## AlRu [Pm-3m], Nb_Al
r2SCAN results
Bader charge of Nb: 1.37 e
magnetic moment of Nb: 0 μB
relaxation volume: 5.4 Å³
shortest Nb-Ru distance: 2.62 Å
shortest Nb-Al distance: 3.00 Å

## an extra Nb atom in amorphous Cu50Ta50, relaxed from the largest voids, mean over sites
r2SCAN results
remark: a learned potential made the glass
Bader charge of Nb (at the easiest hop's saddle): 0.52 e
Bader volume of Nb (at the easiest hop's saddle): 15.4 Å³
magnetic moment of Nb (at the easiest hop's saddle): 0 μB
distance from Nb to its nearest atom (at the easiest hop's saddle): 2.44 Å

## interstitially incorporated Nb in amorphous TiN, seeded in the largest open-volume sites and relaxed, site-averaged
r2SCAN results
remark: a learned potential made the glass
Bader charge of Nb (at rest): 1.18 e